DFT results

Crystal & System & Method & Remark & Result \\
\hline
Pca2_1 ZrO2 (011) slab in vacuum (8 cation layers) & polar axis c, with 1 H2O taken up on each face per 38 Å² cell & LDA on r²SCAN+rVV10 geometries & the same calculation in r2SCAN+rVV10 missed its lab check; includes the effect of the field from its faces' net charge; the bare film is only metastable; it may have no barrier to the lower form; only metastable & energy change from the bare film (per H2O taken up, negative if favorable) -2.063 eV \\
Pca2_1 Hf0.5Zr0.5O2 (010) slab in vacuum (6 cation layers) & polar axis c, Hf and Zr in alternate planes, with 2 NH3 taken up on each face per 27 Å² cell & r²SCAN on r²SCAN+rVV10 geometries & not checked against measurements; the bare film is only metastable & energy change from the bare film (per NH3 taken up, negative if favorable) -1.222 eV \\